According to r²SCAN, a self-trapped hole in SrMgSbF [P4/nmm] (remark: no self-trapped carrier was found) has a self-trapping energy E<sub>ST</sub> of 0.00 eV.
According to r2SCAN+rVV10, a self-trapped hole polaron in (NH<sub>4</sub>)<sub>2</sub>Mg<sub>3</sub>(SO<sub>4</sub>)<sub>3</sub>(OH)<sub>2</sub>·2H<sub>2</sub>O [Cmc2<sub>1</sub>] has a self-trapping energy E<sub>ST</sub> of 1.13 eV, a trap level above the valence band edge of 2.81 eV and a distortion energy E<sub>dist</sub> of 1.68 eV.